DFT results

| Compound | Space group | Method | Result |
|---|---|---|---|
| Ba2Ni3O8 | C2/m | r2SCAN+U | one-dimensional rms displacement of Ba atoms at 0 K 0.036 Å; one-dimensional rms displacement of Ni atoms at 0 K 0.035 Å; one-dimensional rms displacement of O atoms at 0 K 0.055 Å |
| TaSe3 | P21/m | r2SCAN+rVV10 | one-dimensional rms displacement of Ta atoms at 0 K 0.029 Å; one-dimensional rms displacement of Se atoms at 0 K 0.039 Å |
| GdGaO3 | Pnma | r²SCAN | one-dimensional rms displacement of Gd atoms at 0 K 0.031 Å; one-dimensional rms displacement of Ga atoms at 0 K 0.035 Å; one-dimensional rms displacement of O atoms at 0 K 0.054 Å |
| In2IrSr | Cmcm | r²SCAN | one-dimensional rms displacement of Sr atoms at 0 K 0.045 Å; one-dimensional rms displacement of Ir atoms at 0 K 0.034 Å; one-dimensional rms displacement of In atoms at 0 K 0.039 Å |